Calculated properties

Q: What does r²SCAN give for Zr<sub>2</sub>ZnIn (space group P4/mmm)?
A: The Re ε<sub>r</sub> at 633 nm wavelength is 2.6 and the imaginary part of the dielectric constant at a wavelength of 633 nm is 14.

Task: estimate the r²SCAN result for Pd<sub>3</sub>Ag<sub>2</sub>Al (space group Cmmm).
Answer: Re ε<sub>r</sub> at 633 nm wavelength -7.2 and imaginary part of the dielectric constant at a wavelength of 633 nm 12

Task: estimate the r²SCAN result for MgNi4Zn5 (space group P4/mmm).
Answer: Re ε<sub>r</sub> at 633 nm wavelength -8.6 and imaginary part of the dielectric constant at a wavelength of 633 nm 14

Task: estimate the r²SCAN result for Nb<sub>12</sub>RhSn<sub>3</sub> (space group Pmmm).
Answer: Re ε<sub>r</sub> at 633 nm wavelength -7.1 and imaginary part of the dielectric constant at a wavelength of 633 nm 31

Task: estimate the r²SCAN result for Cu2PdGeS4 (space group I-42m).
Answer: Re ε<sub>r</sub> at 633 nm wavelength 3.9 and imaginary part of the dielectric constant at a wavelength of 633 nm 2.5

Task: estimate the r²SCAN result for Hf<sub>2</sub>Pt<sub>9</sub>Sn (space group P4/mmm).
Answer: Re ε<sub>r</sub> at 633 nm wavelength 17 and imaginary part of the dielectric constant at a wavelength of 633 nm 30

Task: estimate the r²SCAN result for Y<sub>2</sub>Ga<sub>4</sub>Al<sub>3</sub> (space group Cmce).
Answer: Re ε<sub>r</sub> at 633 nm wavelength -8.4 and imaginary part of the dielectric constant at a wavelength of 633 nm 32

Task: estimate the r²SCAN result for PdAuSe<sub>4</sub> (space group P2/m).
Answer: Re ε<sub>r</sub> at 633 nm wavelength 4.6 and imaginary part of the dielectric constant at a wavelength of 633 nm 15